Simulation summary

* vanadium on W's site in free-standing monolayer WSe2 (2H) under 4% biaxial tension: dielectric-dependent range-separated hybrid r²SCAN (remark: such values missed their lab check) trap level E_t − E_v (1+/0) 0.10 eV, trap depth E_c − E_t (1+/0) 1.85 eV, vacuum-referenced (+1/0) charge transition level -5.74 eV, trap level E_t − E_v (0/1-) 0.99 eV, trap depth E_c − E_t (0/1-) 0.97 eV, vacuum-referenced (0/-1) charge transition level -4.86 eV
* 2H-MoSe2 (P63/mmc), interstitial Ta: hybrid DFT (HSE06) (remark: a lower state may be missing; spin-orbit coupling matters here, and is left out; less sure for a partly filled d or f shell; this method missed its lab check) trap level E_t − E_v (2+/1-) 0.93 eV, trap depth E_c − E_t (2+/1-) 0.49 eV
* an extra Co atom in amorphous Si3N4, mean over cells' lowest sites: DFT (r2SCAN) (remark: not checked against measurements; a learned potential made the glass; the guest binds to a flaw of the glass in some cells) trap level E_t − E_v (2+/1+) 0.75 eV, trap level E_t − E_v (1+/0) 1.52 eV, trap level E_t − E_v (0/1-) 2.05 eV
* beta-silicon nitride (#176), Ir at an interstitial site, total magnetic moment 1 μB for q = 0 and 0 μB for q = -1: DFT (r2SCAN) (remark: this method missed its lab check) trap level E_t − E_v (0/1-) 2.55 eV, trap depth E_c − E_t (0/1-) 2.44 eV